First-principles data

AgRhS₂ [R3m]
functional: r2SCAN+rVV10
bulk modulus: 105 GPa

Sr3Ca2As2Te2 [R-3m]
functional: r2SCAN+rVV10
bulk modulus: 39 GPa

KIrO₄ [I4₁/a]
functional: r2SCAN
bulk modulus: 25 GPa

KYZrO₄ [P4̄2₁m]
functional: PBEsol
bulk modulus: 91 GPa

KNaBa₄C₁₂H₇ [P3m1]
functional: r2SCAN
bulk modulus: 65 GPa

Pt₇Sn₃ [C2/m]
functional: r2SCAN
bulk modulus: 175 GPa

La₃Y₂Al₃O₁₂ [Ia3̄d]
functional: r2SCAN
bulk modulus: 147 GPa

NaAg₂MgZnGa₃S₈ [P2]
functional: r2SCAN
bulk modulus: 62 GPa

La12Cu11Sb16 [P-4]
functional: r2SCAN
bulk modulus: 72 GPa

Hf₁₅RuO₃₂ [P1]
functional: r2SCAN
bulk modulus: 218 GPa

Mg₃ZnO₄ [I4̄3m]
functional: r2SCAN
bulk modulus: 173 GPa

Sc₂Zr₅O₁₃ [R3]
functional: r2SCAN
bulk modulus: 211 GPa

Na₈Ba₃SrMg₄(PO₄)₈ [P1̄]
functional: r2SCAN
bulk modulus: 89 GPa

Bi₂Mn(TeO₆)(SeO₄)₂ [P3̄1c]
functional: r2SCAN+rVV10
bulk modulus: 47 GPa

Cs₂K₂Ba₅O₇ [P3̄m1]
functional: r2SCAN+rVV10
bulk modulus: 29 GPa

GeO2 [Pbcn]
functional: r2SCAN
bulk modulus: 250 GPa
experiment: GeO2 (argutite, P42/mnm): bulk modulus = 258 GPa (isothermal)

Cu₆PtO₈ [Immm]
functional: r2SCAN+U
bulk modulus: 128 GPa

ZnTaReON3 [P-4m2]
functional: r2SCAN
bulk modulus: 228 GPa

BaW₂₄Al₄B₂₄As₂ [P4̄2m]
functional: r2SCAN
bulk modulus: 198 GPa

Ta14Te7Se19 [R3]
functional: r2SCAN+rVV10
bulk modulus: 61 GPa

Co₈AlTi₃TcSi₁₆O₅₁ [P1]
functional: r2SCAN+U+rVV10
bulk modulus: 61 GPa

SiSe₂ [P2₁/c]
functional: r2SCAN
bulk modulus: 10 GPa

BaNbBi [I4/mmm]
functional: r2SCAN+rVV10
bulk modulus: 29 GPa

Sn₄SbTe₂ [R3m]
functional: r2SCAN
bulk modulus: 29 GPa